When the reaction C4H9S* + H* → BuSH at a full inhibitor layer of butanethiol (bound by BuSH + NH2* → C4H9S* + NH3; 3.8 per nm²) on aminated monoclinic HfO2(001) surface with 3.8 NH2 and 3.8 OH groups per nm² (all in bridging sites) (A = 1.06 nm² per cell) is calculated with HSE06-D3(BJ)//r²SCAN+rVV10 (remark: r2SCAN+rVV10 missed its lab check on layers' densities and losses; the slab has a lower form), the reaction energy (to the adsorbed products) is 0.72 eV, the reaction energy (to the separated products) is 2.06 eV and the desorption energy of the gaseous product is 1.34 eV.